We ran PBEsol on Ag₂Li₂KNBr₂ (space group No. 166) and found that its volume is 19.6 Å³ per atom.
When Sn₂S₃Se (space group No. 46) (-2% biaxial strain in the (001) plane) is calculated with HSE06, the calculated band gap is 1.43 eV.
When intermetallic Mo₂Pt₃Ag₃ (space group No. 38) is calculated with MACE-MPA-0 (machine-learned potential), the shear modulus (Hill average) is 46.54 GPa, the Young's modulus (Hill average) is 125.3 GPa, the Poisson's ratio (Hill average) is 0.347, the longitudinal speed of sound in a polycrystal is 3.767 km/s, the transverse speed of sound in a polycrystal is 1.825 km/s and the elastic Debye temperature is 240.6 K.
We ran vdW-DF3-opt2 on hafnium titanium nitride (HfTi₂N₂) (space group No. 71) (at 10 GPa) and found that its density of states within about 0.2 eV of the Fermi level is 0.396 states/eV per atom.
When intermetallic Ca₂Zn₄AlGa₃ (space group No. 21) is calculated with PBEsol, the density is 5.206 g/cm³, the mean distance to the nearest neighbour is 2.621 Å, the lattice constant a is 5.742 Å, the lattice constant b is 11.17 Å, the lattice constant c is 5.747 Å and the mean distance from Al to its 8 nearest neighbours is 2.725 Å.
When AlSH (space group No. 187) is calculated with HSE06 (remark: doubtful: it includes the strain energy of another functional's geometry), the formation energy is -0.13 eV per atom.
When MgLiN₃O₆ (space group No. 160) is calculated with PBEsol (remark: doubtful), the hole mass (harmonic mean over directions) is 2.513 m_e.
When intermetallic Ca₂Ru (space group No. 225) is calculated with PBEsol, the formation energy is 0.49 eV per atom.